WC run on MnAlSn (I4mm) finished: theoretical band gap = 0.28 eV